AgCuScF6 (space group C2/c) by r2SCAN+U => magnetisation 0.090 T
monoclinic AuSn₂GeTe₄ (space group P2/m) by r2SCAN+rVV10 => electrons per atom (filled shells, Au 5d) 9.7, band centre from the Fermi level (filled shells, Au 5d) -4.14 eV, electrons per atom (filled shells, Sn 5s) 1.8, band centre from the Fermi level (filled shells, Sn 5s) -6.60 eV, electrons per atom (filled shells, Sn 5p) 2.1, electrons per atom (filled shells, Ge 4s) 1.9
monoclinic C₁₄H₁₈N₂O₅Zn (space group C2/c) by r2SCAN+rVV10 => field gradient Vzz (N) -7.93 ×10²¹ V/m², field gradient's asymmetry (N) 0.05, quadrupole coupling size (N) 3.92 MHz, highest NQR line (N) 2.99 MHz, field gradient Vzz (Zn) 2.79 ×10²¹ V/m², field gradient's asymmetry (Zn) 0.04
triclinic AgGaIBr₃ (space group P1) by r2SCAN+rVV10 => electron mass (at 10° from [110]) 0.38 m_e, electron mass (at 14° from [101]) 0.45 m_e, electron mass (at 18° from [1−1−1]) 0.47 m_e
orthorhombic Rb₂AgCoO₄ (space group Amm2) by r2SCAN+U => nearest neighbours (Co–O) 1.84 Å, nearest neighbours (Ag–O) 1.99 Å, nearest neighbours (Rb–O) 2.77 Å
monoclinic Mg₃Ir₄Al₇ (space group C2/m) by r2SCAN meta-GGA => width of hyperbolic range 0.00 eV, mean interband ε2 from 800 to 2500 nm 34
cubic PtIn₈O₈ (space group Fm3̄m) by r2SCAN meta-GGA => electron density of states mass 0.13 m_e, effective density of conduction states at 300 K 1.2e+18 per cm³, distance to the next conduction band 3.02 eV, hole mass 4.5 m_e, hole density of states mass 16 m_e, effective density of valence states at 300 K 1.6e+21 per cm³
monoclinic Ca₈AgSn₂ (space group C2/m) by r2SCAN meta-GGA => shear modulus 15.2 GPa, Young's modulus 38.4 GPa, Poisson ratio 0.26, density 3.09 g/cm³, hydrostatic bulk modulus 25.2 GPa, universal anisotropy index 2.3